MoW₃S₄Se₄ in P1 was studied in rev-vdW-DF2 (remark: doubtful: it includes the strain energy of another functional's geometry), where its energy of mixing from MoSSe and WSSe in the Cm structure equals -3.992 meV/atom. Within rev-vdW-DF2, Mo3WS4Se4 in P1 (remark: doubtful: it includes the strain energy of another functional's geometry) is found to have an energy of mixing from MoSSe and WSSe in the Cm structure of -4.808 meV/atom.